Calculated properties

formula; space group; theory; ΔH_f [eV/atom]
ordered Si0.125Ge0.875; Pmm2; HSE06; 0.01
BaPdCuSi; R3m; r²SCAN+SOC; -0.51
MnRh2Al; Fm-3m; HSE06; -1.00
ZrMoGe2Sb2; P4mm; BEEF-vdW; -0.26
CsSbI6; R-3m; r²SCAN; -0.74
ordered Zr0.5Ti0.5N; P-6m2; LDA; -2.07
Ca2AgAs; Fm-3m; BEEF-vdW; -0.74
SrPbSSe; P4/mmm; MS2; -1.38
ScPtCu; Cmcm; PBEsol; -0.80
Hf2CSb; P63/mmc; OFR2; -0.86
CsGaS2; R-3m; PET-MAD-S 1.6 (machine-learned potential); -0.95
KAgZn3S4; Cm; SevenNet-0 (machine-learned potential); -0.72